HSE06 run on wurtzite zinc oxide (P6_3mc), S substituting for O paired with N substituting for O, charge +2, spin 1/2, about C1 symmetry, nucleus: Zn with 3 O at 1.91 to 1.95 Å and 1 S at 2.38 Å, 3.3 Å from the atom with the most spin (remark: the isotropic part lacks core polarization) finished: isotropic ⁶⁷Zn hyperfine coupling a = -5.58 MHz, axial ⁶⁷Zn hyperfine coupling b (A∥ = a + 2b) = 2.61 MHz
PBEsol on HSE06 geometries run on wurtzite aluminum nitride (P6_3mc), Zn substituting for Al paired with Ga substituting for Al, charge +1, spin 1, about Cs symmetry, nucleus: Zn with 4 N at 1.92 to 2.15 Å, part of the defect, 2.15 Å from the atom with the most spin (remark: the isotropic part lacks core polarization) finished: isotropic ⁶⁷Zn hyperfine coupling a = -21.1 MHz, axial ⁶⁷Zn hyperfine coupling b (A∥ = a + 2b) = -1.44 MHz